Calculated properties

Compound & Case & Functional & Remark & Result \\
\hline
LiNbO3 (space group R3c), 180° domain boundary on (11-20) & Y DW, biaxial strain ⊥ P_s: -2% & LDA on r2SCAN+rVV10 geometries & not checked against measurements & DW energy 136.9 mJ/m²; Peierls barrier of the domain wall per unit area 50.5 mJ/m² \\
the 180° domain wall on (010) in polar orthorhombic (Pca21) Hf0.125Zr0.875O2 & with the tetragonal pattern reversed and the polar layers in register, which is locally Pbca, one random arrangement of 168 sites & PBEsol on r2SCAN+rVV10 geometries & not checked against measurements & DW energy -17 mJ/m² \\
180° polarization domain wall on (11-20) in wurtzite-structure Al0.667Mg0.167Hf0.167N & a-plane (armchair) inversion domain boundary, one random occupation of 240 lattice sites & r2SCAN on r2SCAN+rVV10 geometries & not checked against measurements & DW energy 238 mJ/m²; mean energy barrier for one-step propagation of a planar domain wall 159 mJ/m² \\
180° polarization domain wall on (11-20) in wurtzite-structure Zn0.750Be0.250O & a-plane (armchair) inversion domain boundary, one random occupation of 240 lattice sites & r2SCAN on r2SCAN+rVV10 geometries & not checked against measurements & DW energy 209 mJ/m²; mean energy barrier for one-step propagation of a planar domain wall 178 mJ/m² \\
the 180° domain wall on (010) in polar orthorhombic (Pca21) Hf0.5Zr0.5O2 & with the tetragonal pattern reversed and the polar layers in register, which is locally Pbca, cations ordered in planes that alternate along c & HSE06 on r2SCAN+rVV10 geometries & not checked against measurements & DW energy -12.2 mJ/m² \\
180° polarization domain wall on (31-40) in wurtzite-structure CuBr & IDB* structure, kink-kink separation 3.5 cells, kink-mediated wall motion using the existing kinks & PBEsol & not checked against measurements; the functionals may have ended in unlike forms of the wall & DW energy -9.6 mJ/m² \\
the 180° domain wall on (10-10) in wurtzite Al0.500Zn0.250Hf0.250N & the zigzag inversion boundary IDB*, one random arrangement of 216 sites & r2SCAN+rVV10 & not checked against measurements & DW energy 176 mJ/m²; mean energy barrier for one-step propagation of a planar domain wall 270 mJ/m² \\
the 180° domain wall on (010) in polar orthorhombic (Pca21) Hf0.821Y0.089Nb0.089O2 & with the tetragonal pattern reversed and the polar layers in register, which is locally Pbca, one random arrangement of 168 sites & HSE06 on r2SCAN+rVV10 geometries & not checked against measurements & DW energy -19 mJ/m² \\